Calculated properties

gas-phase protolysis TaH3Cp2 + HCl → TaH3CpCl + CpH by transition-state theory with Eckart tunneling on r2SCAN-D4//ωB97X-D3(BJ) (remark: the same calculation in ωB97M-V missed its lab check on rates) => log10 k at 100 °C (high-pressure limit, k in cm³ molecule⁻¹ s⁻¹) -34.2, log10 k at 200 °C (high-pressure limit, k in cm³ molecule⁻¹ s⁻¹) -29.7, log10 k at 300 °C (high-pressure limit, k in cm³ molecule⁻¹ s⁻¹) -26.7, log10 k at 400 °C (high-pressure limit, k in cm³ molecule⁻¹ s⁻¹) -24.6
vapor-phase conversion of WHCl$_5$ and BH$_3$ into WH$_2$Cl$_4$ and BH$_2$Cl by exchange of ligands by transition-state theory with Eckart tunneling on PW6B95-D3(BJ)//ωB97X-D3(BJ) (ωB97X-V for some structures) (remark: not checked against measurements; in ωB97M-V at 300 °C it's limited by collisions, so only an upper bound; overstated, as the saddle lies below the reactants; another path may be far faster) => log10 k at 100 °C (high-pressure limit, k in cm³ molecule⁻¹ s⁻¹) -9.2, log10 k at 200 °C (high-pressure limit, k in cm³ molecule⁻¹ s⁻¹) -9.2, log10 k at 300 °C (high-pressure limit, k in cm³ molecule⁻¹ s⁻¹) -9.1, log10 k at 400 °C (high-pressure limit, k in cm³ molecule⁻¹ s⁻¹) -9.2
gas-phase protolysis RuCp2 + CH3SH → Ru(CH3S)Cp + CpH by transition-state theory with Eckart tunneling on r2SCAN-D4//ωB97X-D3(BJ) (remark: the same calculation in ωB97M-V missed its lab check on rates; part of the path wasn't followed, so the barrier may be higher) => log10 k at 100 °C (high-pressure limit, k in cm³ molecule⁻¹ s⁻¹) -35.1, log10 k at 200 °C (high-pressure limit, k in cm³ molecule⁻¹ s⁻¹) -29.3, log10 k at 300 °C (high-pressure limit, k in cm³ molecule⁻¹ s⁻¹) -25.9, log10 k at 400 °C (high-pressure limit, k in cm³ molecule⁻¹ s⁻¹) -23.8
gas-phase formation of WH$_3$(CH$_3$)$_3$ and CH$_4$ from WH$_2$(CH$_3$)$_4$ and H$_2$ by protonolysis by transition-state theory with Eckart tunneling on PW6B95-D3(BJ)//ωB97X-D3(BJ) (remark: the same calculation in ωB97M-V missed its lab check on rates) => log10 k at 100 °C (high-pressure limit, k in cm³ molecule⁻¹ s⁻¹) -20.5, log10 k at 200 °C (high-pressure limit, k in cm³ molecule⁻¹ s⁻¹) -18.9, log10 k at 300 °C (high-pressure limit, k in cm³ molecule⁻¹ s⁻¹) -17.8, log10 k at 400 °C (high-pressure limit, k in cm³ molecule⁻¹ s⁻¹) -17.0
gas-phase protolysis Sc(Me-amd)Cp2 + CH3OH → Sc(Me-amd)(CH3O)Cp + CpH, Me-amd: N,N'-dimethylacetamidinate by transition-state theory with Eckart tunneling on PBE0-D3(BJ)//ωB97X-D3(BJ) (remark: the same calculation in ωB97M-V missed its lab check on rates) => log10 k at 100 °C (high-pressure limit, k in cm³ molecule⁻¹ s⁻¹) -20.4, log10 k at 200 °C (high-pressure limit, k in cm³ molecule⁻¹ s⁻¹) -19.3, log10 k at 300 °C (high-pressure limit, k in cm³ molecule⁻¹ s⁻¹) -18.6, log10 k at 400 °C (high-pressure limit, k in cm³ molecule⁻¹ s⁻¹) -18.0
vapor-phase oxidative addition (OA) step RhCl(CO)$_2$ + HBr → RhHBrCl(CO)$_2$ by transition-state theory with Eckart tunneling on CCSD(T)//ωB97X-D3(BJ) (remark: the same calculation in ωB97M-V missed its lab check on rates; overstated, as the saddle lies below the reactants; may be far slower at low pressure; its basis overbinds saddles with such heavy atoms, so the barrier is probably too low) => log10 k at 100 °C (high-pressure limit, k in cm³ molecule⁻¹ s⁻¹) -9.6, log10 k at 200 °C (high-pressure limit, k in cm³ molecule⁻¹ s⁻¹) -9.8, log10 k at 300 °C (high-pressure limit, k in cm³ molecule⁻¹ s⁻¹) -10.3, log10 k at 400 °C (high-pressure limit, k in cm³ molecule⁻¹ s⁻¹) -10.6
vapor-phase conversion of InF$_3$ and GeH$_4$ into InHF$_2$ and GeH$_3$F by exchange of ligands by transition-state theory with Eckart tunneling on PW6B95-D3(BJ)//ωB97X-D3(BJ) (remark: not checked against measurements) => log10 k at 100 °C (high-pressure limit, k in cm³ molecule⁻¹ s⁻¹) -14.2, log10 k at 200 °C (high-pressure limit, k in cm³ molecule⁻¹ s⁻¹) -13.9, log10 k at 300 °C (high-pressure limit, k in cm³ molecule⁻¹ s⁻¹) -13.6, log10 k at 400 °C (high-pressure limit, k in cm³ molecule⁻¹ s⁻¹) -13.4
gas-phase formation of Ta(CH$_3$)$_2$Cl$_3$ and CH$_4$ from Ta(CH$_3$)$_3$Cl$_2$ and HCl by protonolysis by transition-state theory with Eckart tunneling on CCSD(T)//ωB97X-D3(BJ) (remark: the same calculation in ωB97M-V missed its lab check on rates; its basis overbinds saddles with such heavy atoms, so the barrier is probably too low) => log10 k at 100 °C (high-pressure limit, k in cm³ molecule⁻¹ s⁻¹) -18.2, log10 k at 200 °C (high-pressure limit, k in cm³ molecule⁻¹ s⁻¹) -17.2, log10 k at 300 °C (high-pressure limit, k in cm³ molecule⁻¹ s⁻¹) -16.4, log10 k at 400 °C (high-pressure limit, k in cm³ molecule⁻¹ s⁻¹) -15.9
protolysis of cyclopentadienyl(nitrosyl)nickel by N$_2$H$_4$ in the gas phase, giving Ni(NH$_2$NH)(NO) and cyclopentadiene by transition-state theory with Eckart tunneling on ωB97M-V//ωB97X-D3(BJ) (remark: this method missed its lab check on rates; spin-contaminated) => log10 k at 100 °C (high-pressure limit, k in cm³ molecule⁻¹ s⁻¹) -32.9, log10 k at 200 °C (high-pressure limit, k in cm³ molecule⁻¹ s⁻¹) -28.7, log10 k at 300 °C (high-pressure limit, k in cm³ molecule⁻¹ s⁻¹) -25.9, log10 k at 400 °C (high-pressure limit, k in cm³ molecule⁻¹ s⁻¹) -23.9
vapor-phase conversion of GaF$_3$ and SiH(CH$_3$)$_3$ into GaHF$_2$ and SiF(CH$_3$)$_3$ by exchange of ligands by transition-state theory with Eckart tunneling on ωB97M-V//ωB97X-D3(BJ) (remark: not checked against measurements; overstated, as the saddle lies below the reactants) => log10 k at 100 °C (high-pressure limit, k in cm³ molecule⁻¹ s⁻¹) -11.7, log10 k at 200 °C (high-pressure limit, k in cm³ molecule⁻¹ s⁻¹) -12.3, log10 k at 300 °C (high-pressure limit, k in cm³ molecule⁻¹ s⁻¹) -12.6, log10 k at 400 °C (high-pressure limit, k in cm³ molecule⁻¹ s⁻¹) -12.9
vapor-phase conversion of MoH(O)$_2$Cl and AlH$_3$ into MoH$_2$(O)$_2$ and AlH$_2$Cl by exchange of ligands by transition-state theory with Eckart tunneling on ωB97M-V//ωB97X-D3(BJ) (remark: not checked against measurements; in ωB97M-V at 300 °C it's limited by collisions, so only an upper bound; one step's saddle wasn't found in DFT; overstated, as the saddle lies below the reactants; the pair may be trapped as a complex) => log10 k at 100 °C (high-pressure limit, k in cm³ molecule⁻¹ s⁻¹) -9.4, log10 k at 200 °C (high-pressure limit, k in cm³ molecule⁻¹ s⁻¹) -9.3, log10 k at 300 °C (high-pressure limit, k in cm³ molecule⁻¹ s⁻¹) -9.3, log10 k at 400 °C (high-pressure limit, k in cm³ molecule⁻¹ s⁻¹) -9.2
the gas-phase protolysis IrF6 + CH3CH2OH → Ir(CH3CH2O)F5 + HF by transition-state theory with Eckart tunneling on PBE0-D3(BJ)//ωB97X-D3(BJ) (remark: the same calculation in ωB97M-V missed its lab check on rates; strong spin-orbit coupling is left out) => log10 k at 100 °C (high-pressure limit, k in cm³ molecule⁻¹ s⁻¹) -26.5, log10 k at 200 °C (high-pressure limit, k in cm³ molecule⁻¹ s⁻¹) -23.6, log10 k at 300 °C (high-pressure limit, k in cm³ molecule⁻¹ s⁻¹) -21.6, log10 k at 400 °C (high-pressure limit, k in cm³ molecule⁻¹ s⁻¹) -20.2
vapor-phase GeH$_2$ insertion into a bond of SiCl(CH$_3$)$_3$ producing CH$_3$GeH$_2$SiCl(CH$_3$)CH$_3$ by transition-state theory with Eckart tunneling on PBE0-D3(BJ)//ωB97X-D3(BJ) (remark: the same calculation in ωB97M-V missed its lab check on rates; may be far slower at low pressure) => log10 k at 100 °C (high-pressure limit, k in cm³ molecule⁻¹ s⁻¹) -22.9, log10 k at 200 °C (high-pressure limit, k in cm³ molecule⁻¹ s⁻¹) -21.1, log10 k at 300 °C (high-pressure limit, k in cm³ molecule⁻¹ s⁻¹) -19.8, log10 k at 400 °C (high-pressure limit, k in cm³ molecule⁻¹ s⁻¹) -19.0
gas-phase formation of Zr(PH$_2$)Cl$_3$ and HCl from ZrCl$_4$ and PH$_3$ by protonolysis by transition-state theory with Eckart tunneling on CCSD(T)//ωB97X-D3(BJ) (remark: the same calculation in ωB97M-V missed its lab check on rates; its basis overbinds saddles with such heavy atoms, so the barrier is probably too low) => log10 k at 100 °C (high-pressure limit, k in cm³ molecule⁻¹ s⁻¹) -33.8, log10 k at 200 °C (high-pressure limit, k in cm³ molecule⁻¹ s⁻¹) -29.2, log10 k at 300 °C (high-pressure limit, k in cm³ molecule⁻¹ s⁻¹) -26.3, log10 k at 400 °C (high-pressure limit, k in cm³ molecule⁻¹ s⁻¹) -24.1
gas-phase formation of SiHF$_2$N(CH$_3$)$_2$ and H$_2$ from SiH$_2$FN(CH$_3$)$_2$ and HF by protonolysis by transition-state theory with Eckart tunneling on PW6B95-D3(BJ)//ωB97X-D3(BJ) (remark: the same calculation in ωB97M-V missed its lab check on rates) => log10 k at 100 °C (high-pressure limit, k in cm³ molecule⁻¹ s⁻¹) -26.9, log10 k at 200 °C (high-pressure limit, k in cm³ molecule⁻¹ s⁻¹) -24.0, log10 k at 300 °C (high-pressure limit, k in cm³ molecule⁻¹ s⁻¹) -22.1, log10 k at 400 °C (high-pressure limit, k in cm³ molecule⁻¹ s⁻¹) -20.8
gas-phase reaction Ru(dmpd)2 + SiH(NH2)3 → RuH(dmpd) + Si(NH2)3(CH(C(CH2)(CH3))2), second reactant: a molecular model of a hydride on nitride; surface modeled: silicon nitride; dmpd: 2,4-dimethylpentadienyl by transition-state theory with Eckart tunneling on r2SCAN-D4//ωB97X-D3(BJ) (remark: not checked against measurements; another of the model's groups binds in the highest saddle, which may lie too low) => log10 k at 100 °C (high-pressure limit, k in cm³ molecule⁻¹ s⁻¹) -40.9, log10 k at 200 °C (high-pressure limit, k in cm³ molecule⁻¹ s⁻¹) -34.0, log10 k at 300 °C (high-pressure limit, k in cm³ molecule⁻¹ s⁻¹) -30.7, log10 k at 400 °C (high-pressure limit, k in cm³ molecule⁻¹ s⁻¹) -28.4